amorphous InGaZnO4 with 6.9 OH per nm², surface Ga atom (bonded to 3 O, and to O of the adsorbate; 1.1 Å below the adsorbate-free surface's top heavy atom) beside the adsorbed product of the step O-AlMe(OiPr)* + H2O → O-Al(OH)(OiPr)* + CH4 (earlier: AlMe2(OiPr) monomer binds at O-H and loses Me as CH4), coverage 0.86 per nm² / r2SCAN+rVV10 (remark: one small patch, and a learned potential made the glass; the surface is metastable, as it has a lower form; the product may have lower forms) / d<sub>min</sub>(Ga–O) 1.82 Å / maximum Ga–O bond length 1.88 Å / Ga–O bond length to the adsorbate 1.93 Å
gas-phase dissociative electron attachment e⁻ + tBu → CMe2 + CH3⁻, parent molecule: tert-butyl radical / r2SCAN-D4//ωB97X-D3(BJ) (remark: not checked against measurements; a ground state's spin is unsure) / E<sub>th</sub> (thermochemical, 0 K) 4.24 eV
In-Ga-Zn oxide (amorphous, 2:1:1 metal atomic ratio), Zn atom (bonded to 4 O; 3.66 Å from the defect) at an O vacancy holding two H (charge +2; as one H on metal and a hydroxyl; the missing O was bonded to 1 In, 1 Ga and 2 Zn; nearest metals In at 1.8 Å, Zn at 2.0 Å, Zn at 2.2 Å, Ga at 2.4 Å and Zn at 3.6 Å) / HSE06 on r2SCAN geometries (remark: such values missed their lab check; a learned potential made the glass; the sign means little, as η is near 1) / ⁶⁷Zn quadrupolar coupling constant C_Q 15.5 MHz
cubic gold (Au) [Fm-3m], As_Au at the (111) intrinsic stacking fault / r2SCAN (VASP) / net atomic charge of As from Bader analysis, site nearest the fault plane 0.2 e / closest arsenic–gold contact at the position nearest the plane of the fault 2.860 Å / distance of the As atom from its nominal position when occupying the site nearest the fault plane 0.11 Å / Bader charge of As far from the fault 0.2 e / shortest As–Au bond length far from the fault 2.922 Å / off-center displacement of As far from the fault 0.00 Å
O-adsorbed freestanding monolayer WSe<sub>2</sub>, surface concentration 0.66E14 cm-2 / r2SCAN+rVV10 / q<sub>ads</sub> (Bader, net) -1.19 e / vacuum level shift ΔE<sub>vac</sub> due to adsorption 0.00 eV / absolute net spin population of the adsorbate from Hirshfeld analysis 0.00 Bohr magnetons
elementary step Co(CO)<sub>3</sub>(NO)* → Co(CO)<sub>3</sub>* + NO* over the Si termination of CoSi<sub>2</sub>(111) in the presence of preadsorbed oxygen (2.7 atoms/nm²), 1.12 nm² of surface per periodic cell / r2SCAN+rVV10//rev-vdW-DF2 (remark: the same calculation in rev-vdW-DF2 missed its lab check on clean surfaces' barriers; the surface itself rearranges; DFT didn't follow the whole path) / reaction barrier measured from the adsorbed reactant 0.66 eV / activation energy of the reverse reaction from the separately adsorbed products 2.91 eV / transition-state energy referenced to the vapor-phase reactant 0.05 eV
interstitial H near the interface of HfO<sub>2</sub>/SiO<sub>2</sub> on Si(001), 6.5 Å into the Si from interface 1, the upper (001) face of Si against SiO2, bonded to 2 Si at charge +1, bonded to 1 Si at charge -1, Fermi level at the VBM of Si, against H2 molecules / r2SCAN (remark: one site in one model; its depth differs with its charge; not checked against measurements) / E<sub>f</sub> (q = +1) 1.02 eV
α-cristobalite SiO<sub>2</sub>(101) with 4.9 Q³ silanols/nm², C atom (in C6H17N3Sn; bonded to 3 H and N; one of 5 alike) of the adsorbed product of the step O-Sn(NMe2)3* + H → O-Sn(NMe2)2(NMeCH2)* + H2 (earlier: Sn(NMe2)4 binds at O-H and loses NMe2 as HNMe2), areal coverage of 0.61 per square nanometer / r2SCAN ΔSCF on r2SCAN+rVV10 geometries (remark: its lab check passed, but had no case like this; the product may have lower forms) / C 1s core-level binding energy (CLBE, from the surface's pre-adsorption vacuum level, aligned to one measured peak) 291.46 eV
the reaction Ru(acac)* + O* → Ru* + CH3C(O)2CHC(CH3)O* on Ru(10-15), acac: acetylacetonate / optB88-vdW//rev-vdW-DF2 (remark: the same calculation in rev-vdW-DF2 missed its lab check; a much lower path may exist) / activation barrier with respect to the separately adsorbed reactants 2.36 eV
zinc-blende boron arsenide, substitutional Ni on the B site, defect charge -1, spin moment 2 μ<sub>B</sub>, phonon-electron scattering not included / r2SCAN + T-matrix and Boltzmann transport (remark: this method missed its lab check on dopants that give free carriers; leaves out scattering by the defect's spin or reorientation; rough, as it's largely extrapolated to long waves) / phononic thermal conductivity at 300 K with 1 × 10²¹ defects per cubic centimetre 17.1 W/(m K)
Al(CH<sub>3</sub>)I(ads) → AlI(ads) + CH<sub>3</sub>(ads) on Al-terminated theta-CuAl<sub>2</sub>(001) / RPBE//rev-vdW-DF2 (remark: this method puts whole depositions too far uphill) / reaction energy with each species adsorbed separately 0.26 eV
bare (111) facet of bixbyite-structured In<sub>2</sub>O<sub>3</sub>, ligand transfer O* + NbCl5 → O-NbCl4* + Cl*, which hands Cl to a top In atom (originally bonded to 5 O), simulation cell with a 1.78 nm² cross-section parallel to the surface / HSE06-D3(BJ)//r2SCAN+rVV10 (remark: not checked against measurements; a higher saddle may lie on the way; other bonds change too) / E<sub>a</sub>,rev 2.14 eV
N-doped amorphous In-Zn-O (one N_O, In:Zn = 1:3), O site originally coordinated by three Zn at 1.96, 1.96 and 1.99 Å and one In at 2.18 Å / DD-PBE0 (remark: a learned potential made the glass; not checked against measurements, and a related check on crystals missed; a single hole may be bound too weakly; one site in one model; may include the glass's own relaxation) / trap depth E<sub>c</sub> − E<sub>t</sub> (+1/0) 1.08 eV / trap depth E<sub>c</sub> − E<sub>t</sub> (0/-1) 0.81 eV / trap level E<sub>t</sub> − E<sub>v</sub> (+1/0) 1.56 eV / trap level E<sub>t</sub> − E<sub>v</sub> (0/-1) 1.83 eV
reaction CH* → C* + H* on Si-terminated tetragonal WSi2(112) / rev-vdW-DF2 (remark: this method missed its lab check; the surface itself rearranges) / reaction barrier measured from the adsorbed reactant 1.89 eV
the gas-phase dissociative ionization e⁻ + TaCl2(OEt) → TaCl(OEt)⁺ + Cl + 2 e⁻ / ωB97M-V//ωB97X-D3(BJ) (remark: not checked against measurements; spin-contaminated; a ground state's spin is unsure) / E<sub>th</sub> (thermochemical, 0 K) 11.92 eV
H<sub>2</sub>SO<sub>4</sub>-aided reaction of Si(NH<sub>2</sub>)<sub>3</sub>-N(SiH<sub>3</sub>)<sub>2</sub> (SiN cluster model) with liquid water to break the Si-N bond, associative reaction path, 1 M etchant as a preformed complex, 3 added explicit waters / r2SCAN-D4/SMD//B3LYP-D4 (remark: this method missed its lab check) / G(TS4) − G(separated reactants) for Si-N cleavage at 25 °C -38.1 kJ mol⁻¹ / Gibbs free energy of the product complex relative to the separated reactants at 25 °C -137.1 kJ mol⁻¹
CuAu-ordered GaAlAs2 [P-4m2], Mo on Ga's site, an ordered alloy / r2SCAN with HSE06 band edges / E<sub>ZPL</sub> (hole capture, initial charge 0) 1.07 eV / relaxation energy E<sub>rel</sub> (hole capture, initial charge 0) 0.08 eV / 300 K emission peak width (FWHM) for capture of a VBM hole by the 0 charge state 0.15 eV
SiClCH3(a) → CH3(a) + SiCl(a) on the Si-terminated (111) surface of TiSi2 with the C54 structure / harmonic transition-state theory on rev-vdW-DF2 (remark: this method missed its lab check on barriers) / log10(k<sub>f</sub>/s⁻¹) at 200 °C -0.7 / log10(k<sub>f</sub>/s⁻¹) at 300 °C 1.6 / log10(k<sub>f</sub>/s⁻¹) at 400 °C 3.3 / log10(k<sub>rev</sub>/s⁻¹) at 300 °C, per site at unit coverages 5.4
C<sub>2</sub>H<sub>2</sub>* dissociation to CHC* + H* on the TiN(100) surface exposing both N and Ti / rev-vdW-DF2 / length of the breaking C-H bond in the transition state 1.36 Å / imaginary frequency of the transition state (magnitude, rigid slab) 1060 cm^-1 / net Bader charge of the adsorbate at the transition state -0.22 e / E<sub>ZPE</sub>(TS) − E<sub>ZPE</sub>(IS) -0.18 eV
reaction Mo(Cp)* + H* → Mo* + CpH* on Si-terminated hexagonal MoSi2(10-11) / rev-vdW-DF2 (remark: this method missed its lab check; only an estimate, as no saddle converged) / activation barrier with respect to the separately adsorbed reactants 3.12 eV
molecular O<sub>2</sub> interstitial defect in amorphous InZnO (In/Zn = 1/2), at a void-edge site hosting molecular O<sub>2</sub> (S = 1) at q = 0, neither O coordinated to a metal / r2SCAN (remark: a learned potential made the glass; not checked against measurements, and a related check on crystals missed; one site in one model) / trap depth E<sub>c</sub> − E<sub>t</sub> (0/-2) 0.45 eV / trap depth E<sub>c</sub> − E<sub>t</sub> (0/-1) 0.39 eV / trap depth E<sub>c</sub> − E<sub>t</sub> (-1/-2) 0.51 eV
gas-phase dissociation Hf(OMe)4⁻ → Hf(OMe)3⁻ + OCH3 / ωB97M-V//ωB97X-D3(BJ) (remark: not checked against measurements; the ion is at best metastable) / ΔE<sub>diss</sub>(0 K) 3.97 eV
the gas-phase dissociative ionization e⁻ + AlH3(NEtMe2) → AlH2(NEtMe2) + H⁺ + 2 e⁻ / CCSD(T)//ωB97X-D3(BJ) (remark: not checked against measurements) / E<sub>th</sub> (thermochemical, 0 K) 17.35 eV
L1_2 Al<sub>3</sub>Sc(111)/O/L1_2 Al<sub>3</sub>Sc(111) junction with 15 O atoms/nm², bottom to top, close-packed rows parallel, leads twinned / LAK + Landauer transport (remark: the same calculation in r2SCAN missed its lab check on sharp joins of pure metals; an idealized interface; a lower structure may exist) / RA product 63.3 fΩ m² / 1 − T̄ (T̄ = mean electron transmission probability) 97.2 % / ballistic Landauer conductance per unit area 0.01534 ×10¹⁵ S/m²
isolated Li atom on a suspended pristine 1T-SnS<sub>2</sub> monolayer / HSE06+rVV10 on r2SCAN+rVV10 geometries (remark: not checked against measurements) / through-sheet diffusion barrier from where the atom lands 2.92 eV
a free-standing (111) film of 3 cation layers cut from polar orthorhombic (Pca21) HfO2, polar axis c, 1×2 cell, with 1 × (O²⁻ added on the positive face and O²⁻ taken off on the negative face) per 90 Å² cell / r2SCAN+rVV10 (remark: not checked against measurements; the k-mesh can miss a band edge) / ionization energy I at the face with positive polarization charge 6.96 eV / ionization energy of the negative polar surface 6.76 eV / electron affinity of the positive polar surface 2.51 eV / E<sub>vac</sub> − E<sub>CBM</sub> at the negative polar face 2.30 eV / calculated energy band gap (counting any surface states) 4.45 eV
the gas-phase oxidative addition MoCl4 + NH3 → MoH(NH2)Cl4 / CCSD(T)//ωB97X-D3(BJ) (remark: the same calculation in ωB97M-V missed its lab check on activation energies; its basis overbinds saddles with such heavy atoms, so the barrier is probably too low) / 298 K activation enthalpy for the singlet channel measured from the separated-reactant asymptote 144.4 kJ mol⁻¹
180° ferroelectric domain wall parallel to (010) in the polar orthorhombic (Pca2_1) phase of Zr<sub>0.929</sub>Ce<sub>0.071</sub>O<sub>2</sub>, tetragonal distortion of opposite sign in the two domains, polar layers at the same height, Pbca locally, 1 random configuration, cell size 168 sites / r2SCAN+rVV10 / single-domain lattice parameter a 5.291 Å / lattice constant b (of a single domain) 5.092 Å / lattice parameter c of a single domain 5.114 Å
amorphous Al2O3 with 7.2 F per nm², surface O atom (bonded to 3 Al; 2.1 Å below the surface's top heavy atom; one of 7 alike) / HSE06 ΔSCF on r2SCAN+rVV10 geometries (remark: its lab check passed, but had no case like this; one small patch, and a learned potential made the glass; the surface is metastable, as it has a lower form) / binding energy E<sub>b</sub> of the oxygen 1s level with respect to the vacuum level on a scale anchored to one measured peak 537.58 eV / E<sub>B</sub>(O 1s) − E<sub>B</sub>(substrate O 1s) -0.14 eV
cubic strontium titanate (SrTiO<sub>3</sub>) [Pm-3m], cubic perovskite-type, shear loading on the (001)[100] system, other σ<sub>ij</sub> = 0 / PBEsol (remark: in r2SCAN the structure is unstable, or nearly so, even before it's strained) / shear stress based on instantaneous area at a shear strain γ of 1.4% 1.60 GPa / shear stress based on instantaneous area at a shear strain γ of 3.5% 4.01 GPa / shear stress based on instantaneous area at a shear strain γ of 7% 8.07 GPa / shear stress based on instantaneous area at a shear strain γ of 10.5% 12.2 GPa / shear stress based on instantaneous area at a shear strain γ of 14% 16.4 GPa / shear stress based on instantaneous area at a shear strain γ of 17.5% 20.5 GPa
silicon (Si), Tc in an interstitial position, spin magnetic moments of 1 and 2 μB in charge states 0 and -1, respectively / HSE06 (remark: such values missed their lab check) / emission linewidth at 0 K for electron capture by the 0 charge state 0.05 eV / 0 K emission peak width (FWHM) for capture of a VBM hole by the -1 charge state 0.05 eV
amorphous gallium zinc oxide with an atomic Ga:Zn ratio of 2:1, Ga atom (bonded to 5 O at 1.87 to 2.04 Å), defect-free, melt-quenched sample 2 / HSE06 on r2SCAN geometries (remark: such values missed their lab check; a learned potential made the glass) / gallium-71 quadrupolar coupling C_Q 9.9 MHz